DFT results

Task: estimate the r2SCAN+D3(BJ) result for Na2Li2Ba3SrH12 (space group P-4m2) (remark: doubtful: it includes the strain energy of another functional's geometry).
Answer: energy relative to the composition-weighted average of NaLiBa2H6 and NaLiSr2H6 in their Fm-3m forms 3.386 meV atom⁻¹